{"formula": "clean RuAl(110) slab", "case": "surface Ru atom (bonded to 6 Al and 4 Ru, and to Cl of the adsorbate; level with the adsorbate-free surface's top heavy atom; one of 2 alike) beside reacted SOCl2 (split into OS (on Al and Ru) and 2 × Cl (on Al and Ru)), surface concentration Γ = 1.00 nm⁻²", "xc": "r2SCAN+rVV10", "remark": "other products may be lower", "distance from Ru to its nearest bonded Al neighbour [angstrom]": 2.53, "largest bond length d(Ru–Al) [angstrom]": 2.67, "minimum bond distance r_min(Ru–Ru) [angstrom]": 2.93, "longest Ru–Ru bond length [angstrom]": 3.02, "r(Ru_surf–Cl_ads) [angstrom]": 2.46}